Calculated properties

Task: estimate the r2SCAN+rVV10 result for AlEt3 adsorbed on fluorinated β-Ga2O3(010), with 2.9 terminal F and 8.7 bridging F per nm² (coverage 0.73 per nm², intact) (remark: partly dissociated, with a bond stretched by over 18%; the surface is metastable, as it has a lower form; at best metastable, as a reacted form is lower in r2SCAN+rVV10; a bond of the surface opens).
Answer: length of the shortest adsorbate-to-surface C-Ga bond 1.98 Å, length of the shortest adsorbate-to-surface Al-F bond 1.75 Å and largest Al-C bond length change upon adsorption 0.493 Å